CoSb(PO4)2 (space group P-1) / r2SCAN+U shifted to the HSE06 gap / photon energy hν at the 1 per micron onset of direct absorption: 3.50 eV / theoretical onset–gap separation (E_onset − E_gap): 0.45 eV / photon energy hν at the 10 per micron onset of direct absorption: 5.49 eV / direct contribution to the absorption coefficient at 589 nm: 0.00 per μm / photovoltaic efficiency limit of a 0.5 μm film from direct optical transitions: 1.5 %
NaPtCd₂ (space group Fm-3m, No. 225) / r²SCAN / free-carrier plasma energy without interband screening: 7.14 eV / lowest plasmon energy: 7.93 eV / plasmonic figure of merit −ε′/ε″ at 633 nm: 1.9 / total solar absorptance of an opaque surface: 25 % / visible transmittance T_vis at a film thickness of 10 nm: 48 % / avg. Im ε_inter for λ from 800 to 2500 nm: 27
Sr₂Cu₂SeSF₂ (space group P4mm, No. 99) / r²SCAN / K0: 70 GPa
Y4Cu3Ga (space group Pmm2) / r²SCAN / number of electrons in occupied 4p states per Ga atom: 2.6 / occupied Ga 4p band center relative to the Fermi level: -1.86 eV
Li₂SrNpCl₈ (space group P2/m, No. 10) / r2SCAN+rVV10 / ΔHf: -2.30 eV per atom
SrCoRhP₂ (space group I-4m2, No. 119) / r²SCAN / Vzz(Sr): -2.15 ×10²¹ V/m² / EFG asymmetry parameter η at the Sr site: 0.03 / Sr quadrupolar coupling magnitude: 15.9 MHz / position of the highest-frequency peak in the strontium NQR spectrum: 2.65 MHz / Vzz(Co): 0.17 ×10²¹ V/m² / EFG asymmetry parameter η at the Co site: 0.14
Rb₂Mg(SO₄)₂·6H₂O (space group P2₁/c, No. 14) / r²SCAN / pressure coefficient of the band gap dE_g/dP: 174 meV/GPa / theoretical band gap volume deformation potential: -4.58 eV / theoretical rate of change of the minimum vertical gap with the natural logarithm of volume: -4.60 eV / K: 26.4 GPa
Pd₄AuSn (space group C2/m, No. 12) / r²SCAN / product of resistivity and electron mean free path along the least favourable axis: 13.5 ×10⁻¹⁶ Ω m²
Pb₃SnI₂Br₆ (space group C2/m, No. 12) / r2SCAN+rVV10 / energy above the convex hull: 62 meV per atom / atomization energy per atom: 2.91 eV per atom / crystal density: 5.37 g/cc / formation energy with SOC: -0.791 eV per atom
Sc₃NiIr₂Al₃ (space group P-62m, No. 189) / r²SCAN / reflectance dip wavelength: 580 nm / reflectance at the dip: 51 %
Cs₂Ni₃F₈ (space group C2/m, No. 12) / r2SCAN+U / V/N: 17.1 Å3/atom
LaPtAl (space group Pbcm, No. 57) / r²SCAN / average La Bader charge: 1.39 e / average Pt Bader charge: -2.72 e / average Al Bader charge: 1.34 e